Relaxed structures from a DFT study of the reaction H2O* → OH* + H* on Mo(321) precovered with 7.2 Cl per nm²

They can include metastable forms and reference structures, such as a clean host or a free molecule. Learned potentials proposed many of the starting structures, and made any amorphous part.

A slab (Cl8Mo66), relaxed in rev-vdW-DF2 with the first 30 atoms held:
74
Lattice="9.9571 0 0 -1.9914 11.1768 0 0 0 25" pbc="T T F"
Mo 0 0 6
Mo 7.966 1.863 6
Mo 5.974 3.726 6
Mo 3.983 5.588 6
Mo 1.991 7.451 6
Mo 0 9.314 6
Mo 2.987 0.532 6.841
Mo 0.996 2.395 6.841
Mo 8.961 4.258 6.841
Mo 6.97 6.121 6.841
Mo 4.978 7.983 6.841
Mo 2.987 9.846 6.841
Mo 5.974 1.065 7.683
Mo 3.983 2.927 7.683
Mo 1.991 4.79 7.683
Mo 0 6.653 7.683
Mo 7.966 8.516 7.683
Mo 5.974 10.379 7.683
Mo 8.961 1.597 8.525
Mo 6.97 3.46 8.525
Mo 4.978 5.322 8.525
Mo 2.987 7.185 8.525
Mo 0.996 9.048 8.525
Mo -0.996 10.911 8.525
Mo 3.983 0.266 9.366
Mo 1.991 2.129 9.366
Mo 0 3.992 9.366
Mo 7.966 5.854 9.366
Mo 5.974 7.717 9.366
Mo 3.983 9.58 9.366
Mo 6.983 0.821 10.219
Mo 5.002 2.66 10.209
Mo 2.999 4.534 10.234
Mo 1.015 6.386 10.208
Mo -0.983 8.264 10.226
Mo 6.998 10.121 10.199
Mo 0.049 1.308 11.062
Mo 8.006 3.179 11.083
Mo 6.019 5.029 11.067
Mo 4.015 6.895 11.062
Mo 2.028 8.751 11.057
Mo 0.046 10.635 11.079
Mo 4.988 9.301 11.828
Mo 5.014 0.008 11.882
Mo 3.008 1.859 11.905
Mo 1.008 3.739 11.865
Mo -0.986 5.591 11.907
Mo 6.982 7.48 11.861
Mo 7.988 0.446 12.706
Mo 3.994 4.178 12.713
Mo 0 7.911 12.706
Mo 5.955 2.344 12.833
Mo 1.968 6.041 12.831
Mo 7.959 9.785 12.806
Mo 1.006 1.205 13.503
Mo 8.966 2.893 13.475
Mo 6.964 4.959 13.513
Mo 4.977 6.623 13.46
Mo 2.976 8.637 13.477
Mo 0.998 10.348 13.481
Mo -0.013 5.326 14.34
Mo 5.914 9.043 14.288
Mo 4.036 10.802 14.269
Mo 4.01 1.571 14.367
Mo 1.942 3.393 14.373
Mo 7.909 7.176 14.385
Cl 7.038 3.113 15.113
Cl 3.072 6.814 15.125
Cl -0.901 10.555 15.147
Cl 3.629 3.211 16.14
Cl -0.317 7 16.106
Cl 5.14 0.38 16.34
Cl 0.502 3.904 16.308
Cl 6.627 8.146 16.377
